Formula & System & Method & Remark & ω$_{harm}$ [cm^-1] \\
\hline
α-cristobalite SiO$_{2}$(101) with a single-silanol density of 4.9 nm⁻² & band of the bend of OH bonded to Hf and Si (one mode per cell) at the reacting site after the step O-HfCl3* + Me2NNH2 → O-HfCl2(NHNMe2)* + HCl (earlier: HfCl4 binds at O-H and loses Cl as HCl), 1.6 nm² cell & r2SCAN+rVV10 & such values missed their lab check in r2SCAN+rVV10; the product may have lower forms & 1034 \\